DFT results

formula, symmetry, case, method, result
monoclinic V₄AgAuS₈, Cm, under 3 GPa, rSCAN, electronic density of states near the Fermi level (within about 0.4 eV) 0.565 states/eV per atom
tetragonal Ba₂AgLiTe₂F₂, P4̄m2, -, DFT-LDA, enthalpy of formation -2.4 eV atom⁻¹
monoclinic SiMnSe₄, C2/m, (100) in-plane biaxial strain of +0.5%, HSE, theoretical E_g 0.0 eV
Zr4SiN5, R-3m, -, optPBE-vdW, atomic volume 11 Å3/atom